Calculations on Ni on the Pd site in tetragonal PdGa$_4$Al (I4/mcm, no. 140) (1 of 4 replaced) with HSE12 (remark: doubtful) yield a mean density of states in a window of roughly ±0.4 eV centred on E$_F$ of 0.185 states/eV per atom. Calculations on B2 PdCu (Pm$\bar{3}$m, no. 221) with MS1 yield a mean density of states in a window of roughly ±0.4 eV centred on E$_F$ of 1.109 states/eV per atom. With hybrid DFT (HSE06), we obtain for a neutral vacant Zr site in tetragonal ScZr$_2$InN (P4/mmm, no. 123) (calculated in a cell of 30 atoms) a mean density of states in a window of roughly ±0.4 eV centred on E$_F$ of 0.428 states/eV per atom. With hybrid DFT (HSE06), we obtain for cubic BaAgSi (P2$_1$3, no. 198) a mean density of states in a window of roughly ±0.4 eV centred on E$_F$ of 0.423 states/eV per atom. Calculations on Pt on the Au site in orthorhombic Ca$_4$AuGa$_3$ (Pmm2, no. 25) (1 of 4 replaced) with DFT (PBEsol) yield a mean density of states in a window of roughly ±0.4 eV centred on E$_F$ of 0.655 states/eV per atom. Calculations on Cu substituting for Pt in Mg2PtSn (P4/mmm) (1 in 8) with DFT (r2SCAN) yield a mean density of states in a window of roughly ±0.4 eV centred on E$_F$ of 0.325 states/eV per atom. With vdW-DF2, we obtain for a neutral vacant Y site in hexagonal Y$_2$Ni$_3$Cu (P6$_3$/mmc, no. 194) (calculated in a cell of 36 atoms) a mean density of states in a window of roughly ±0.4 eV centred on E$_F$ of 0.601 states/eV per atom. With DFT (PBEsol), we obtain for Al on the Ga site (7-fold site) in monoclinic Y$_3$Cu$_2$Ga$_7$ (C2/m, no. 12) (1 of 21 replaced) a mean density of states in a window of roughly ±0.4 eV centred on E$_F$ of 0.327 states/eV per atom. Calculations on a neutral interstitial C atom in triclinic Ni$_2$Cu$_{13}$ (P$\bar{1}$, no. 2) (calculated in a cell of 30 atoms) with DFT (r2SCAN) yield a mean density of states in a window of roughly ±0.4 eV centred on E$_F$ of 0.392 states/eV per atom. Calculations on a neutral Zn antisite on the Sc site (8-fold site) in rhombohedral Sc$_4$Zn$_3$Al (R$\bar{3}$m, no. 166) (calculated in a cell of 32 atoms) with vdW-DF-C09 yield a mean density of states in a window of roughly ±0.4 eV centred on E$_F$ of 0.744 states/eV per atom. With hybrid DFT (HSE06), we obtain for a neutral vacant Rh site (site 2 of 4) in tetragonal Ti$_2$IrRh$_9$ (P4/mmm, no. 123) (calculated in a cell of 48 atoms) a mean density of states in a window of roughly ±0.4 eV centred on E$_F$ of 0.626 states/eV per atom. Calculations on tetragonal Ti$_2$TaNbRu$_2$Al$_{10}$ (I4/mmm, no. 139) with PBEsol+SOC yield a mean density of states in a window of roughly ±0.4 eV centred on E$_F$ of 0.646 states/eV per atom and a mixing enthalpy with respect to P4/mmm TiTaRuAl$_5$ and P4/mmm TiNbRuAl$_5$ of -0.050 meV atom⁻¹.